Compound	Symmetry	Functional	Result
Ba2Ag4SbAs3	P-4m2	DFT (r2SCAN)	electrons per atom (filled shells, Sb 5p) 3.7; band centre from the Fermi level (filled shells, Sb 5p) -2.98 eV; electrons per atom (filled shells, As 4s) 1.8; band centre from the Fermi level (filled shells, As 4s) -10.62 eV; electrons per atom (filled shells, As 4p) 4.3; band centre from the Fermi level (filled shells, As 4p) -2.50 eV
RuTa₂Zr	Immm	DFT (r2SCAN)	electrons per atom (filled shells, Zr 4d) 3.0; band centre from the Fermi level (filled shells, Zr 4d) -2.48 eV; electrons per atom (filled shells, Ta 5d) 4.0; band centre from the Fermi level (filled shells, Ta 5d) -2.11 eV; electrons per atom (filled shells, Ru 4d) 7.3; band centre from the Fermi level (filled shells, Ru 4d) -2.89 eV
Ce3Ni6Si2	Im-3m	DFT (r2SCAN)	electrons per atom (filled shells, Ce 5d) 2.7; band centre from the Fermi level (filled shells, Ce 5d) -2.63 eV; electrons per atom (filled shells, Ce 4f) 1.1; band centre from the Fermi level (filled shells, Ce 4f) -0.86 eV; electrons per atom (filled shells, Ni 3d) 8.8; band centre from the Fermi level (filled shells, Ni 3d) -2.17 eV
ScRhPdSb	F-43m	DFT (r2SCAN)	electrons per atom (filled shells, Sc 3d) 1.8; band centre from the Fermi level (filled shells, Sc 3d) -2.79 eV; electrons per atom (filled shells, Rh 4d) 8.6; band centre from the Fermi level (filled shells, Rh 4d) -2.47 eV; electrons per atom (filled shells, Pd 4d) 9.4; band centre from the Fermi level (filled shells, Pd 4d) -3.65 eV